compound; space group; method; modulus of rigidity (G) [GPa]; E [GPa]; lab value
Ba2Sr2GeTe2; Fdd2; r2SCAN+rVV10; 18; 45; -
AlFe3HfSc; P6_3mc, hexagonal; r2SCAN meta-GGA; 81; 198; -
Cd2Ti2B3; R-3m, rhombohedral; r2SCAN+rVV10; 103; 249; -
trilithium phosphate; I-42m, tetragonal; r2SCAN meta-GGA; 48; 119; -
OsW8Si18; I4/mmm, tetragonal; r2SCAN meta-GGA; 186; 441; -
Dy6Ni16Si7; Pmm2; r2SCAN meta-GGA; 51; 136; -
La2Se2S; Pnma, orthorhombic; r2SCAN+rVV10; 35; 91; -
Zr3Ru2OsB3; P2/m; r2SCAN meta-GGA; 150; 372; -
cubic perovskite potassium tantalum oxide; -; r2SCAN+rVV10; 137; 339; shear modulus = 124 GPa, Young's modulus = 316 GPa
B2 CoFe; -; r2SCAN meta-GGA; 119; 297; -
TiTlSbO6; P312, trigonal; r2SCAN meta-GGA; 58; 153; -
Sn5InBeMg2Cu11Te20; I-4, tetragonal; r2SCAN+rVV10; 21; 56; -
AlBe2MgCuO5; R3m, rhombohedral; r2SCAN meta-GGA; 93; 238; -
Ga6PtK; P4/mmm, tetragonal; r2SCAN+rVV10; 29; 77; -
Fe2Cu2Si; Cmcm; r2SCAN meta-GGA; 70; 186; -
sodium bismuth disulfide; P4_12_12, tetragonal; r2SCAN+rVV10; 26; 62; -
Ta4S; P4/nmm, tetragonal; r2SCAN+rVV10; 69; 172; -
GaInZnS4; I-4, tetragonal; r2SCAN+rVV10; 26; 66; -
Ti4GaN2; Cmcm; r2SCAN meta-GGA; 121; 300; -
baddeleyite-type scandium oxide fluoride; -; r2SCAN meta-GGA; 69; 181; -
MgSO4; I41/a; r2SCAN meta-GGA; 19; 49; -
AgTlTe2; P4/nmm, tetragonal; r2SCAN+rVV10; 11; 30; -
holmium digermanate; C2/m, monoclinic; r2SCAN meta-GGA; 52; 139; -
Mg2NiMnO4; P4/mmm; r2SCAN+U; 107; 266; -